DFT results

Task: estimate the DFT (r2SCAN) result for Sc6NiTe2 in P-62m.
Answer: highest phonon frequency 257 cm-1, mean phonon frequency 154 cm-1, Debye temperature of the mean phonon frequency 295 K, widest phonon gap 11 cm-1, zero point energy 28.6 meV/atom and isochoric specific heat at 298 K 0.366 J/(g K)

Task: estimate the DFT (r2SCAN) result for defect chalcopyrite Al₂CdS₄.
Answer: highest phonon frequency 501 cm-1, highest longitudinal phonon frequency at gamma 501 cm-1, mean phonon frequency 257 cm-1, Debye temperature of the mean phonon frequency 492 K, widest phonon gap 31 cm-1 and zero point energy 47.7 meV/atom